Calculated properties

Q: What does r2SCAN on HSE06 geometries give for a B vacancy paired with an O-on-N substitution (V_B–O_N) in BN (space group F4̄3m, no. 216) (charge +1, spin 3/2, about C3v symmetry, nucleus: B with 4 N at 1.53 to 1.57 Å, 1.53 Å from the atom with the most spin, mean of 6 alike) (remark: a state with opposed spins is lower; not HSE06's ground state)?
A: The boron-11 quadrupole coupling constant (QCC) is 0.27 MHz and the N↑ − N↓ in the atom's Voronoi cell is -0.009 electrons.